tetragonal Sc-Co-Ir compound Sc₂CoIr (#123) / DFT (r2SCAN) / DOS at EF: 0.24 per eV per atom
triclinic silver cadmium palladium chloride (Ag₂CdPdCl₆) (#1) / r²SCAN+rVV10 shifted to the HSE06 gap / calculated absorption onset relative to the band gap: 0.20 eV / direct absorption onset at α = 10 μm⁻¹: 2.64 eV / direct absorption coefficient at 589 nm: 0.00 per μm / η_max of an ideal 0.5 μm thick solar cell (direct transitions only): 11.5 %
CaNbSbO6 (P-31c) / DFT (r2SCAN) / zz component of the Ca electric-field-gradient tensor in its principal axis system: -0.041 ×10²¹ V/m² / EFG asymmetry (Ca): 0.00 / modulus of the calcium nuclear quadrupole coupling e²Qq/h: 0.041 MHz / highest NQR transition frequency for Ca: 0.009 MHz / zz component of the Nb electric-field-gradient tensor in its principal axis system: 5.70 ×10²¹ V/m² / EFG asymmetry (Nb): 0.00
Co3OF5 (P-1) / r²SCAN+U / single-crystal elastic constant C44: 41.8 GPa / single-crystal elastic constant C55: 60.9 GPa / single-crystal elastic constant C66: 77.0 GPa / single-crystal elastic constant C14: 6.3 GPa / single-crystal elastic constant C15: -3.8 GPa / single-crystal elastic constant C16: -2.3 GPa
Ti2TaGe (P4/mmm) / DFT (r2SCAN) / interband ε2 at 0.5 eV: 43 / interband ε2 at 0.75 eV: 48 / interband ε2 at 1 eV: 36 / interband ε2 at 1.25 eV: 27 / interband ε2 at 1.5 eV: 24 / interband ε2 at 2 eV: 22
Ce3Ni2Sn7 (Cmmm) / DFT (r2SCAN) / zz component of the Ni electric-field-gradient tensor in its principal axis system: -1.46 ×10²¹ V/m² / EFG asymmetry (Ni): 0.23 / modulus of the nickel nuclear quadrupole coupling e²Qq/h: 5.73 MHz / highest NQR transition frequency for Ni: 2.89 MHz
monoclinic Ba₃Ge₂Bi₃ (#12) / r²SCAN+rVV10 / total DOS at the Fermi energy calculated with SOC: 0.37 per eV per atom
triclinic MgCrO₄·5H₂O (#2) / r²SCAN with spin–orbit coupling / valence-band spin splitting: 0.00 meV / coefficient α of the SOC-induced valence-band spin splitting: 0.00 eV Å / CB spin splitting: 0.00 meV / conduction band spin splitting parameter αc: 0.00 eV Å